Simulation summary

formula & case & method & remark & Fermi contact term of the ¹¹⁹Sn hyperfine interaction [MHz] & axial component b of the tin-119 hyperfine tensor (A∥ = A$_{iso}$ + 2b) [MHz] \\
\hline
rutile O$_{2}$Sn & In-In pair (In$_{Sn}$–In$_{Sn}$), charge -1, spin 1/2, about Cs symmetry, nucleus: Sn with 6 O at 2.03 to 2.07 Å, 4.68 Å from the atom with the most spin & PBEsol on HSE06 geometries & the isotropic part lacks core polarization & 35.9 & 0.42 \\